Sr2SiAl7 (P-4m2) | PBEsol | bulk modulus 58 GPa